According to mBJ, Zn4S3Te (Cm, no. 8) has a CBM effective mass of 0.27 mₑ.

At the DFT-PBEsol level, Al2InN3 (Cmc21, no. 36) (+1.5% uniaxial strain along [001]) (remark: doubtful) shows a directionally averaged hole effective mass (harmonic mean) of 0.660 mₑ.

According to DFT-PBE, Al2PBi (R3m, no. 160) (-0.75% biaxial strain in the (11-20) plane) has an atomic volume of 26 Å3/atom.

At the DFT (LDA) level, SiGe (P63/mmc, no. 194) (at 4.5 GPa) shows a D(EF) of 0.313 states/eV per atom.

According to DFT-PBE, ZnBeSeTe (P3m1, no. 156) (+1.5% biaxial strain in the (0001) plane, other dimensions held) (remark: doubtful) has an average high-frequency dielectric constant of 7.293.

At the DFT (LDA) level, TaWCo6 (P-6m2) (-3% uniaxial strain along [0001], other dimensions held) shows a N(E) within ~0.2 eV of EF of 0.896 states/eV per atom.

According to DFT-PBEsol, NiFe3B4 (Pmn21, no. 31) (+2.25% biaxial strain in the (100) plane) (remark: doubtful) has a total energy per atom referenced to zero strain of 10.39 meV per atom.

At the DFT-PBEsol level, CsPbCl3 (cesium lead chloride) (R3m, no. 160) shows a calculated density of 4.194 g cm⁻³, a mean nearest-neighbour (NN) spacing of 3.028 Å, a unit-cell parameter a of 7.936 Å, a unit cell dimension c of 9.721 Å and an average distance from the Pb site to its 3 nearest neighbors of 2.805 Å. As measured, CsPbCl3 (cubic perovskite, Pm-3m) has a density of 4.168 g/cm³ (323 K, X-ray density).